| crystal | space group | functional | remark | formation energy [eV/atom] | lab value |
|---|---|---|---|---|---|
| indium(III) chloride | C2/m | LDA | doubtful: it includes the strain energy of another functional's geometry | -1.3 | formation enthalpy = -128.4 kcal/mol (298 K) |
| AlC2Hf | P4/mmm | r2SCAN | - | -0.2 | - |
| copper iron selenide | P-4m2 | r2SCAN-L | not the ground state; doubtful: it includes the strain energy of another functional's geometry | -0.2 | - |
| NaAuO2 | Cmcm | PBEsol | - | -0.8 | - |
| ZrRhPtAu | Pmmm | PBEsol | - | -0.8 | - |
| potassium dichloroiodate | C2/c | r2SCAN | - | -1.3 | - |
| ordered AuCd0.5Zn0.5 | P4/mmm | HSE06 | - | -0.2 | - |
| Ir3W2Zn | P4/mmm | HSE06 | doubtful: it includes the strain energy of another functional's geometry | -0.4 | - |
| Rb2InLuS4 | P2/m | SevenNet-l3i5 (machine-learned potential) | - | -1.3 | - |
| ordered Sn0.75Si0.25O2 | Immm | r2SCAN+rVV10 | doubtful: it includes the strain energy of another functional's geometry | -2.1 | - |
| BiLiS2 | R-3m | r2SCAN | - | -0.7 | - |
| LiNa2S4Sb | P-42m | TM | - | -0.8 | - |
| ordered In0.2Ga0.8Sb | Imm2 | r2SCAN | - | -0.2 | - |
| thortveitite-type scandium pyrogermanate | C2/m | PBEsol | - | -2.6 | - |
| ordered Sr0.25Ca0.75Sb2 | Cm | HSE06 | - | -0.7 | - |
| WMoNi2 | Pm | PBEsol | - | 0.0 | - |
| ordered Mg0.25Cd0.75Te | Amm2 | PET-OMat-S (machine-learned potential) | - | -0.6 | - |
| Al4Mg4MnRu3 | Immm | PBEsol | - | -0.1 | - |
| MgIrAgIn | F-43m | LDA | - | -0.2 | - |
| Cd2CoO3 | Cc | HSE06 | not the ground state; doubtful: it includes the strain energy of another functional's geometry | -1.2 | - |
| AgAl3Li2Te6 | P31m | HSE06 | - | -0.6 | - |
| BaLiSi | P63/mmc | r2SCAN | - | -0.2 | - |
| Pt2RbSe3 | R-3m | r2SCAN | - | -0.8 | - |
| ordered In0.5GaAl1.5As2Bi | Cm | r2SCAN | - | -0.3 | - |